DFT results

## a Si vacancy near the interface of SiO2 on Si(001) (model 3), 3.3 Å into the Si from interface 2, at a site bonded to 4 Si
r2SCAN results
remark: one site in one model; one charge is only metastable; a nearby site is lower; a lower state of another sort isn't counted; includes a wider rearrangement of the stack; the defect moves or rebonds away from this site; the same calculation in HSE06 missed its lab check
thermodynamic transition level ε(0/-1) relative to the Si valence band maximum: 0.86 eV

## oxygen vacancy near the HfO₂/Si(001) interface, 0.3 Å into the amorphous HfO2 from interface 1, the upper (001) face of Si against HfO2, at a site bonded to 1 Hf + 2 Si
HSE06 results
remark: one site in one model; one charge is only metastable; the defect moves or rebonds away from this site; a nearby site is lower; a lower structure may be missing; this method missed its lab check
thermodynamic transition level ε(+2/0) relative to the Si valence band maximum: -0.21 eV
trap level depth Ec − Et for the +2/0 transition, relative to Ec of silicon: 1.34 eV
ε(+2/0) − E_VBM, a-HfO₂: 1.97 eV
depth of the (+2/0) defect level below the conduction band edge of amorphous HfO₂: 3.58 eV

## nitrogen vacancy near the Si₄O₅N₂/Si(001) interface, 0.6 Å into the Si from interface 1, at a site bonded to 3 Si
HISS results
remark: one site in one model; the carrier is trapped on other atoms nearby; the same calculation in HSE06 missed its lab check
thermodynamic transition level ε(+1/0) relative to the Si valence band maximum: 0.19 eV
thermodynamic transition level ε(0/-1) relative to the Si valence band maximum: 0.68 eV

## a Si vacancy near the interface of Si3N4 on Si(001), 9.3 Å into the Si from interface 2, at a site bonded to 4 Si
HISS results
remark: one site in one model; a nearby site is lower; a lower state of another sort isn't counted; the defect moves or rebonds away from this site; the same calculation in HSE06 missed its lab check
thermodynamic transition level ε(0/-1) relative to the Si valence band maximum: 0.86 eV
thermodynamic transition level ε(-1/-2) relative to the Si valence band maximum: 1.29 eV

## O vacancy near an interface of the HfO₂/SiO₂/Si(001) stack, 4.5 Å into the amorphous HfO2 from interface 2, the first interface of SiO2 with HfO2, at a site bonded to 3 Hf
r2SCAN results
remark: one site in one model; a metastable level in HSE06; the glass itself may hold the carrier; a nearby site is lower; a lower state of another sort isn't counted; not converged with the cell's size; the same calculation in HSE06 missed its lab check
thermodynamic transition level ε(+1/0) relative to the Si valence band maximum: 0.64 eV